Crystal & Space group & Case & Theory & Result \\
\hline
tetragonal BaFPRu & P4/nmm, no. 129 & uniaxial strain ε = +2% along [100] & PBEsol+DMFT & largest lasting magnetic moment of any d shell in the paramagnetic regime 0.066 μ_B; highest instantaneous on-site magnetic moment of the d electrons 1.424 μ_B; quasiparticle mass renormalisation 1.098 \\
Cr7Sn & I4/mmm & - & PBEsol+DMFT & largest lasting magnetic moment of any d shell in the paramagnetic regime 0.390 μ_B; highest instantaneous on-site magnetic moment of the d electrons 2.050 μ_B; quasiparticle mass renormalisation 1.418 \\
orthorhombic Ca$_2$Co$_2$Mg & Immm, no. 71 & using the Ca$_2$MgRh$_2$ cell parameters & PBEsol+DMFT & largest lasting magnetic moment of any d shell in the paramagnetic regime 0.749 μ_B; highest instantaneous on-site magnetic moment of the d electrons 1.413 μ_B; quasiparticle mass renormalisation 2.666 \\
orthorhombic Al$_2$CoIr$_2$Ti$_2$V & I222, no. 23 & - & PBEsol+DMFT & largest lasting magnetic moment of any d shell in the paramagnetic regime 2.394 μ_B; highest instantaneous on-site magnetic moment of the d electrons 2.803 μ_B \\
Heusler AlCo$_2$Ta & - & -2% (110) biaxial strain & PBEsol+DMFT & largest lasting magnetic moment of any d shell in the paramagnetic regime 0.435 μ_B; highest instantaneous on-site magnetic moment of the d electrons 1.436 μ_B; quasiparticle mass renormalisation 1.763 \\
hexagonal MoS$_6$W$_2$ & P$\bar{6}$m2, no. 187 & - & PBEsol+DMFT & largest lasting magnetic moment of any d shell in the paramagnetic regime 0.013 μ_B; highest instantaneous on-site magnetic moment of the d electrons 1.724 μ_B \\
tetragonal Al$_4$Gd$_2$NiSi$_2$ & I4/mmm, no. 139 & - & PBEsol+DMFT & largest lasting magnetic moment of any d shell in the paramagnetic regime 0.006 μ_B; highest instantaneous on-site magnetic moment of the d electrons 0.951 μ_B; quasiparticle mass renormalisation 1.013 \\
orthorhombic FeHf$_2$Ir$_3$ & Cmmm, no. 65 & uniaxial strain ε = +0.75% along [001] & PBEsol+DMFT & largest lasting magnetic moment of any d shell in the paramagnetic regime 1.801 μ_B; highest instantaneous on-site magnetic moment of the d electrons 2.310 μ_B \\
monoclinic CoNi$_3$Sn$_6$Y & Cm, no. 8 & -3% (001) biaxial strain & PBEsol+DMFT & largest lasting magnetic moment of any d shell in the paramagnetic regime 0.142 μ_B; highest instantaneous on-site magnetic moment of the d electrons 1.328 μ_B; quasiparticle mass renormalisation 1.185 \\
ε-cobalt metal & P4$_1$32, no. 213 & (001) plane strained biaxially by -3.6%, remaining dimensions unchanged & PBEsol+DMFT & largest lasting magnetic moment of any d shell in the paramagnetic regime 0.653 μ_B; highest instantaneous on-site magnetic moment of the d electrons 1.572 μ_B; quasiparticle mass renormalisation 1.908 \\
cubic Ni$_2$Sc & Fd$\bar{3}$m, no. 227 & uniaxial strain ε = -2% along [001] & PBEsol+DMFT & largest lasting magnetic moment of any d shell in the paramagnetic regime 0.056 μ_B; highest instantaneous on-site magnetic moment of the d electrons 1.017 μ_B; quasiparticle mass renormalisation 1.243 \\
Fe10Ga5Sn & Immm & - & PBEsol+DMFT & largest lasting magnetic moment of any d shell in the paramagnetic regime 1.841 μ_B; highest instantaneous on-site magnetic moment of the d electrons 2.352 μ_B \\
tetragonal Nb$_5$W$_4$ & I4/mmm, no. 139 & - & PBEsol+DMFT & largest lasting magnetic moment of any d shell in the paramagnetic regime 0.084 μ_B; highest instantaneous on-site magnetic moment of the d electrons 1.718 μ_B; quasiparticle mass renormalisation 1.055 \\
orthorhombic FO$_2$Pd & C222$_1$, no. 20 & -1.5% (010) biaxial strain & PBEsol+DMFT & largest lasting magnetic moment of any d shell in the paramagnetic regime 0.700 μ_B; highest instantaneous on-site magnetic moment of the d electrons 1.273 μ_B \\
Mg2Hg2Zn3CuS8 & Pm & - & PBEsol+DMFT & largest lasting magnetic moment of any d shell in the paramagnetic regime 0.064 μ_B; highest instantaneous on-site magnetic moment of the d electrons 0.409 μ_B; quasiparticle mass renormalisation 1.022 \\
monoclinic Al$_7$Co$_2$Mn$_2$ & C2/m, no. 12 & - & PBEsol+DMFT & largest lasting magnetic moment of any d shell in the paramagnetic regime 1.643 μ_B; highest instantaneous on-site magnetic moment of the d electrons 2.430 μ_B \\